formula; case; functional; remark; effective coordination number (ECN) of Cd; average bond length l_av of Cd [Å]; effective coordination number (ECN) of Hf; average bond length l_av of Hf [Å]; effective coordination number (ECN) of Zr; average bond length l_av of Zr [Å]
tetragonal (P42/nmc) Hf0.5Zr0.5O2:Cd with Cd at a cation-site fraction of 9.38% and compensating V_O at an O-site fraction of 4.69%; no applied stress, one SQS realization with cell contents Zr15Hf14Cd3O61; r2SCAN+rVV10; the tetragonal cell is distorted, and is tetragonal only on average; 6.3; 2.321; 6.7; 2.137; 6.7; 2.145